DFT results

[ωB97X-D3(BJ)] gaseous SiCl2(NHtBu)⁻, singlet, anion of: (tert-butylamido)dichlorosilicon: min. Si-Cl distance (centre to ligand) = 2.208 Å, longest Si–Cl distance from the central atom to a ligand = 2.287 Å, distance between the silicon and nitrogen atoms = 1.771 Å, Cl-Si-Cl bond angle = 96 deg, minimum Cl-Si-N angle = 93 deg, maximum Cl–Si–N valence angle = 100 deg
[ωB97X-D3(BJ)] gaseous SiCl3(Me-amd)⁻, doublet, anion of: trichloro(N,N'-dimethylacetamidinato)silane: min. Si-Cl distance (centre to ligand) = 2.123 Å, longest Si–Cl distance from the central atom to a ligand = 2.204 Å, min. Si-N distance (centre to ligand) = 1.757 Å, longest Si–N distance from the central atom to a ligand = 1.809 Å, Cl-Si-Cl bond angle (min.) = 90 deg, widest Cl–Si–Cl angle = 105 deg
[ωB97X-D3(BJ)] gaseous SiCl2(NEtMe)⁻, singlet, anion of: dichloro(ethylmethylamido)silicon: min. Si-Cl distance (centre to ligand) = 2.225 Å, longest Si–Cl distance from the central atom to a ligand = 2.248 Å, distance between the silicon and nitrogen atoms = 1.764 Å, Cl-Si-Cl bond angle = 94 deg, minimum Cl-Si-N angle = 98 deg, maximum Cl–Si–N valence angle = 99 deg
[ωB97X-D3(BJ)] gaseous SiCl4(NHMe2)⁺, doublet, in loosely held pieces, cation of: tetrachloro(dimethylamine)silicon: closest Si-Cl distance = 1.989 Å, distance between the silicon and nitrogen atoms = 3.879 Å
[ωB97X-D3(BJ)] gaseous SiCl3(NEt2), name: trichloro(diethylamino)silane: min. Si-Cl distance (centre to ligand) = 2.031 Å, longest Si–Cl distance from the central atom to a ligand = 2.044 Å, distance between the silicon and nitrogen atoms = 1.679 Å, Cl-Si-Cl bond angle (min.) = 105 deg, widest Cl–Si–Cl angle = 109 deg, minimum Cl-Si-N angle = 110 deg
[ωB97X-D3(BJ)] gaseous SiCl3(OSiMe3)⁻, doublet, anion of: trichloro(trimethylsiloxy)silane: min. Si-Cl distance (centre to ligand) = 2.127 Å, longest Si–Cl distance from the central atom to a ligand = 2.308 Å, Si–O interatomic distance (central atom to ligand) = 1.645 Å, smallest Cl-Si-Cl angle (at the central atom) = 97 degrees, largest Cl-Si-Cl angle (at the central atom) = 157 degrees, smallest Cl-Si-O angle (at the central atom) = 96 degrees
[ωB97X-D3(BJ)] gaseous SiCl3Br⁺, doublet, cation of: bromotrichlorosilane: min. Si-Cl distance (centre to ligand) = 1.965 Å, longest Si–Cl distance from the central atom to a ligand = 2.040 Å, distance between the silicon and bromine atoms = 2.285 Å, minimum Br-Si-Cl angle = 82 deg, maximum Br–Si–Cl valence angle = 111 deg, Cl-Si-Cl bond angle (min.) = 115 deg
[PBE0-D3(BJ)] gaseous SiCl3(NC4H8), NC4H8: pyrrolidino: shortest Si-Cl bond in the coordination sphere of the central atom = 2.035 Å, longest Si–Cl distance from central atom to ligand = 2.048 Å, d(Si-N), centre to ligand = 1.680 Å, q(Si) of the central atom, IAO = 1.24 e, Q_Bader of the central Si = 3.01 e
[ωB97X-D3(BJ)] gaseous SiCl3Br⁻, doublet, anion of: bromotrichlorosilane: min. Si-Cl distance (centre to ligand) = 2.105 Å, longest Si–Cl distance from the central atom to a ligand = 2.216 Å, distance between the silicon and bromine atoms = 2.472 Å, minimum Br-Si-Cl angle = 97 deg, maximum Br–Si–Cl valence angle = 155 deg, Cl-Si-Cl bond angle (min.) = 98 deg
[ωB97X-D3(BJ)] gaseous SiCl3(OAc)⁻, doublet, anion of: (acetato)trichlorosilane: min. Si-Cl distance (centre to ligand) = 2.107 Å, longest Si–Cl distance from the central atom to a ligand = 2.169 Å, min. Si-O distance (centre to ligand) = 1.705 Å, longest Si–O distance from the central atom to a ligand = 1.781 Å, Cl-Si-Cl bond angle (min.) = 93 deg, widest Cl–Si–Cl angle = 110 deg
[ωB97X-D3(BJ)] gaseous SiCl3(dmp)⁺, doublet, cation of: trichloro(3-dimethylaminopropyl)silane: min. Si-Cl distance (centre to ligand) = 2.008 Å, longest Si–Cl distance from the central atom to a ligand = 2.049 Å, Si–C interatomic distance (central atom to ligand) = 1.856 Å, distance between the silicon and nitrogen atoms = 3.664 Å, minimum C-Si-Cl angle = 109 deg, maximum C–Si–Cl valence angle = 111 deg
[ωB97X-D3(BJ)] gaseous SiCl3(dmae)⁺, doublet, cation of: trichloro(2-dimethylaminoethoxy)silane: min. Si-Cl distance (centre to ligand) = 2.005 Å, longest Si–Cl distance from the central atom to a ligand = 2.032 Å, distance between the silicon and oxygen atoms = 1.640 Å, distance between the silicon and nitrogen atoms = 4.074 Å, Cl-Si-Cl bond angle (min.) = 109 deg, widest Cl–Si–Cl angle = 113 deg